Simulation summary

VOBr (#148) | DFT-PBE | crystal density: 3.73 g/cm3 | signed distance to the hull of all other phases (positive above): 239 meV atom⁻¹ | cohesive energy per atom: 4.72 eV per atom; vs lab value: VOBr (Pmmn): density 4.53 g/cm³ (X-ray density)
RaCoCrO4 (#9) | DFT-r2SCAN | crystal density: 5.84 g/cm3 | cohesive energy per atom: 5.15 eV per atom
KAl(CO3)(OH)2 (#63) | r2SCAN+rVV10 | crystal density: 2.58 g/cm3 | signed distance to the hull of all other phases (positive above): -13 meV atom⁻¹ | cohesive energy per atom: 5.16 eV per atom
Cs3SbS2F4 (#156) | r2SCAN+rVV10 | crystal density: 4.01 g/cm3 | cohesive energy per atom: 3.62 eV per atom
NaBa2ZrN3 (#129), no spin | DFT-r2SCAN | crystal density: 5.40 g/cm3 | cohesive energy per atom: 4.52 eV per atom
NaV2F6 (P2/c) | r2SCAN+U | crystal density: 3.38 g/cm3 | signed distance to the hull of all other phases (positive above): 21 meV atom⁻¹ | DOS(EF): 0.17 per eV per atom
K2LiCuF6 (Fm-3m) | DFT-r2SCAN | crystal density: 3.54 g/cm3 | signed distance to the hull of all other phases (positive above): -40 meV atom⁻¹ | cohesive energy per atom: 3.88 eV per atom
LiClO4·H2O (#1) | r2SCAN+rVV10 | crystal density: 1.85 g/cm3 | cohesive energy per atom: 3.24 eV per atom
Co2Be7Si2 (#6) | DFT-r2SCAN | crystal density: 4.11 g/cm3 | signed distance to the hull of all other phases (positive above): 50 meV atom⁻¹ | cohesive energy per atom: 4.27 eV per atom | DOS(EF): 0.07 per eV per atom
Rb2Co2O5 (#166) | r2SCAN+U | crystal density: 3.06 g/cm3
BaBe2P2 (#139) | DFT-PBE | crystal density: 4.00 g/cm3 | signed distance to the hull of all other phases (positive above): -178 meV atom⁻¹ | cohesive energy per atom: 4.00 eV per atom
K4CoO2I (#71) | DFT-r2SCAN | crystal density: 2.45 g/cm3 | signed distance to the hull of all other phases (positive above): 116 meV atom⁻¹ | cohesive energy per atom: 3.10 eV per atom | DOS(EF): 0.23 per eV per atom
RbMnZrF6 (#216) | r2SCAN+U | crystal density: 3.74 g/cm3 | signed distance to the hull of all other phases (positive above): 227 meV atom⁻¹
simple cubic Sb | DFT-PBE | crystal density: 6.73 g/cm3 | signed distance to the hull of all other phases (positive above): 53 meV atom⁻¹ | cohesive energy per atom: 2.64 eV per atom | DOS(EF): 0.52 per eV per atom; vs lab value: Sb (R-3m): density 6.62 g/cm³ (as-cast), cohesive energy 2.75 eV per atom (experimental)
TlBa2La2Cu2O9 (I4/mmm) | DFT-r2SCAN | crystal density: 7.39 g/cm3 | signed distance to the hull of all other phases (positive above): 10 meV atom⁻¹ | cohesive energy per atom: 5.21 eV per atom | DOS(EF): 0.10 per eV per atom
NbSiAs (#129) | DFT-PBE | crystal density: 6.64 g/cm3 | signed distance to the hull of all other phases (positive above): -54 meV atom⁻¹ | cohesive energy per atom: 5.44 eV per atom | DOS(EF): 0.20 per eV per atom
CsHgCl3 (P4/mmm) | r2SCAN+rVV10 | crystal density: 4.94 g/cm3 | signed distance to the hull of all other phases (positive above): 18 meV atom⁻¹ | cohesive energy per atom: 2.58 eV per atom
TlVF6 (#132) | DFT-r2SCAN | crystal density: 4.56 g/cm3 | signed distance to the hull of all other phases (positive above): 19 meV atom⁻¹ | cohesive energy per atom: 4.27 eV per atom
alpha′-NaV2O5 | r2SCAN+rVV10 | crystal density: 3.62 g/cm3 | signed distance to the hull of all other phases (positive above): -17 meV atom⁻¹ | cohesive energy per atom: 5.76 eV per atom; vs lab value: NaV2O5 (α', Pmn21): density 3.42 g/cm³ (directly measured density)
Sr2HfTiO6 (#127) | DFT-r2SCAN | crystal density: 6.47 g/cm3 | signed distance to the hull of all other phases (positive above): 13 meV atom⁻¹ | cohesive energy per atom: 6.71 eV per atom
CsNa5As2 (#71) | r2SCAN+rVV10 | crystal density: 2.54 g/cm3 | signed distance to the hull of all other phases (positive above): 33 meV atom⁻¹ | cohesive energy per atom: 2.07 eV per atom
CaSO4 (#88) | DFT-PBE | crystal density: 3.17 g/cm3 | cohesive energy per atom: 5.02 eV per atom; vs lab value: CaSO4 (Cmcm): cohesive energy 2887.8 kJ/mol (298.15 K, enthalpy of atomisation at 298 K); CaSO4 (anhydrite, Cmcm): density 2.9 g/cm³ (specific gravity)
CsMgP (#194) | DFT-PBE | crystal density: 3.16 g/cm3 | signed distance to the hull of all other phases (positive above): 150 meV atom⁻¹ | cohesive energy per atom: 2.39 eV per atom
Rb2ZrO3 (#12) | r2SCAN+rVV10 | crystal density: 5.12 g/cm3 | signed distance to the hull of all other phases (positive above): 74 meV atom⁻¹ | cohesive energy per atom: 5.34 eV per atom